Calculations on the reaction SiH2Cl2(g) → SiH2Cl* + Cl* (dissociative adsorption; the two halves go to facing atoms of two dimer rows) at whichever two nearby dimer atoms give the lowest path (bare Ge and bare Ge) on 2×1-reconstructed clean Ge(001) surface at −1.5% biaxial in-plane strain (2.48 nm² supercell) with r²SCAN+rVV10 (remark: this method missed its lab check on barriers; no saddle was found; the barrier from the intact adsorbed state is unknown) yield an activation barrier relative to the start of the reaction pathway of 0.00 eV. Calculations on the etch step *CuF + *F → CuF2(g) (the Cu is an adatom, and takes F from the terrace) on (100) surface of copper carrying 8.9 F per nm² on the terrace (1.01 nm² supercell) with r²SCAN+rVV10 (remark: not checked against measurements; the saddle may be that of another motion) yield an activation energy barrier of 0.02 eV and an E<sub>a</sub>,rev (from the adsorbed products) of 0.61 eV. With rev-vdW-DF2//r²SCAN+rVV10, we obtain for the reaction Ru(tmm)(CO)3 → Ru(tmm)(CO)2* + CO (Ru(tmm)(CO)3 = tricarbonyl(trimethylenemethane)ruthenium) on 4H-SiC(0001) with 1 ML of OH (one atop each surface Si) (surface cell area 0.98 nm²) (remark: r2SCAN+rVV10 missed its lab check on barriers; a higher saddle may lie on the way; on the hexagonally stacked one of this polytype's two terraces) a reaction barrier from the adsorbed state of 1.88 eV and an E<sub>TS</sub> relative to the separated reactants of 1.49 eV. With rev-vdW-DF2//r²SCAN+rVV10, we obtain for the reaction aniline → NHPh* + H* (by N-H scission) on hydroxylated monoclinic ZrO<sub>2</sub> (-111) surface with a bridging OH density of 4.5 nm⁻² (surface cell area 1.33 nm²) (remark: r2SCAN+rVV10 missed its lab check on barriers; includes a rearrangement of the surface) a reaction barrier from the adsorbed state of 0.90 eV. Calculations on the reaction N-AlMeCl* + NH3 → N-AlCl(NH2)* + CH4 (co-reactant's ligand exchange; following N-H* + AlMe2Cl → N-AlMeCl* + CH4; the grafted Al is bonded to one N and one NH2 of the surface) on AlN(10-10) passivated with NH<sub>2</sub> on Al and H on N, one on each top-layer atom (0.93 nm² supercell) with HSE06-D3(BJ)//r²SCAN+rVV10 (remark: r2SCAN+rVV10 missed its lab check on barriers) yield an energy barrier measured from the adsorbed state of 1.66 eV, an E<sub>TS</sub> relative to separated reactants of 1.21 eV, an activation energy of the reverse reaction starting from the adsorbed products of 2.46 eV and an overall energy barrier including desorption (largest rise from any state to a later one) of 1.66 eV. Calculations on the etch step CH3F(g) → CH3 (on 1 O) + F (on 1 Ti) (CH3F breaking its C-F bond) on TiO<sub>2</sub> termination of the clean tetragonal SrTiO<sub>3</sub>(001) surface (1.21 nm² supercell) with HSE06-D3(BJ)//r²SCAN+rVV10 (remark: not checked against measurements) yield an energy barrier from the adsorbed state of 1.94 eV, a transition state energy with respect to the separated reactants of 1.31 eV and a reverse reaction barrier of 3.12 eV. Calculations on the reaction benzaldehyde → C7H6O* (in which the surface's Si-N bond parts) on amorphous Si3N4 with 4.3 NH2 and 4.3 NH per nm² (1.16 nm² cell) with HSE06-D3(BJ)//r²SCAN+rVV10 (remark: r2SCAN+rVV10 missed its lab check on barriers; its edge-sharing tetrahedra may be unusually reactive; one patch of a glass that a learned potential made; the slab has a lower form) yield a reaction barrier from the adsorbed state of 1.21 eV and an E<sub>TS</sub> relative to the separated reactants of 0.32 eV. With rev-vdW-DF2//r²SCAN+rVV10, we obtain for the reaction O-H* + MoCl5 → O-MoCl4* + HCl at a full inhibitor layer of (dimethylamino)trimethylsilane (bound by SiMe3(NMe2) + H* → SiC3H9* + C2H7N; 2.8 per nm²) on Cu<sub>2</sub>O(100) model of the Cu native oxide, with 5.6 bridging OH sites per nm² (surface cell area 1.43 nm²) (remark: not checked against measurements; an unconfirmed saddle; its electronic state is in doubt; the adsorbed precursor is ionized, so this holds only at about one per cell) a reaction barrier from the adsorbed state of 2.39 eV. Calculations on the etch step (*O)3Si(OH) + H2O(g) → (*O)2Si(OH)2 + *OH (H2O breaking the Si-O back bond, with a neighbouring group of the surface as the proton's relay) on hydroxylated α-cristobalite SiO<sub>2</sub>(101) (4.9 OH/nm², single silanols) (cell area 1.63 nm²) with r²SCAN+rVV10 (remark: this method missed its lab check on barriers; a higher saddle may lie on the way; a lower path may exist) yield an activation energy E<sub>a</sub> with respect to the adsorbed reactant state of 2.36 eV, a TS energy relative to isolated reactants of 1.61 eV and an E<sub>a</sub>,rev of 1.11 eV. Calculations on the reaction benzaldehyde → C7H5O* + H* (by C-H scission) on clean Mo(110) (surface cell area 1.12 nm²) with rev-vdW-DF2//r²SCAN+rVV10 (remark: r2SCAN+rVV10 missed its lab check on barriers) yield a reaction barrier from the adsorbed state of 0.66 eV and an E<sub>TS</sub> relative to the separated reactants of -3.55 eV. Calculations on the reaction Si3H8(g) → SiH(SiH3)2* + H* (dissociative adsorption) at two neighbouring rebonded atoms at a step's foot (bare Si and bare Si) on clean Si(001)-(2×1) with rebonded SB steps (4.73 nm² supercell) with HSE06-D3(BJ)//r²SCAN+rVV10 (remark: r2SCAN+rVV10 missed its lab check on barriers; other bonds change too; the steps were kept buckled, though a level form with spins is lower in some methods) yield an energy barrier measured from the adsorbed state of 0.21 eV, an E<sub>TS</sub> relative to separated reactants of -0.96 eV and an overall energy barrier (largest rise from any state to a later one) of 0.21 eV. With ωB97M-V//r²SCAN+rVV10, we obtain for the reaction N-H* + Ge2H6 → N-GeH3* + GeH4 on amorphous Si<sub>2</sub>N<sub>2</sub>O substrate exposing 1.7 NH<sub>2</sub>, 3.4 OH and 3.4 NH sites per square nanometer (surface cell area 1.18 nm²) (remark: r2SCAN+rVV10 missed its lab check on barriers; a higher saddle may lie on the way; an approximate top, which may be no true saddle; its edge-sharing tetrahedra may be unusually reactive; one patch of a glass that a learned potential made; the slab has a lower form) a reaction barrier from the adsorbed state of 1.77 eV and an E<sub>TS</sub> relative to the separated reactants of 1.21 eV. Calculations on the reaction Cl* + H* → HCl(g) (recombinative desorption) at the two atoms of one dimer (Si-Cl and Si-H) on H-passivated Si<sub>0.75</sub>Ge<sub>0.25</sub>(001)-2×1, except at the reaction site (2.41 nm² supercell) with ωB97M-V//r²SCAN+rVV10 (remark: r2SCAN+rVV10 missed its lab check on barriers; no saddle was found; one random arrangement of the alloy) yield a barrier height of 3.16 eV. With optB88-vdW//r²SCAN+rVV10, we obtain for the reaction O-H* + HfCp2Cl2 → O-Hf(C5H5)2Cl* + HCl (HfCp2Cl2 = dichlorobis(cyclopentadienyl)hafnium) on amorphous MoO<sub>3</sub> with an OH density of 4.1 nm⁻², as a model of native Mo oxide (surface cell area 1.46 nm²) (remark: r2SCAN+rVV10 missed its lab check on barriers; from a constrained structure, not a true saddle; one patch of a glass that a learned potential made) a reaction barrier from the adsorbed state of -0.07 eV and an E<sub>TS</sub> relative to the separated reactants of -1.24 eV. With HSE06-D3(BJ)//r²SCAN+rVV10, we obtain for the ligand transfer O* + CCl4 → O-CCl3* + Cl*, which hands Cl to a top Zn atom (originally bonded to 3 O) on clean w-ZnO(10-10) (1.34 nm² supercell) (remark: not checked against measurements) an energy barrier from the adsorbed state of 1.11 eV, a transition state energy with respect to the separated reactants of 0.32 eV and an overall barrier (largest rise from any state to a later one) of 1.11 eV. Calculations on the reaction C4H10O3P* + H2 → BuPO3H2 + H* at a full inhibitor layer of butylphosphonic acid (bound by BuPO3H2 + OH* → PC4H10O3* + H2O; 5.4 per nm²) on amorphous Al<sub>2</sub>O<sub>3</sub> with 7.2 OH per 100 Å² of surface (surface cell area 1.11 nm²) with rev-vdW-DF2//r²SCAN+rVV10 (remark: r2SCAN+rVV10 missed its lab check on layers' densities and losses; a higher saddle may lie on the way; one patch of a glass that a learned potential made; the reference surface relaxed to a lower form; the slab has a lower form) yield a reaction barrier from the adsorbed state of 1.84 eV and an E<sub>TS</sub> relative to the separated reactants of 1.76 eV.